First-principles data

GGA-PBE run on MoBeSi (#129) finished: volumetric mass density = 5.97 g cm⁻³, cohesive energy = 5.02 eV/atom, electronic density of states at the Fermi level N(E_F) = 0.65 per eV per atom
r2SCAN+rVV10 run on Hf₃InN (#221) finished: heat of formation = -0.84 eV/atom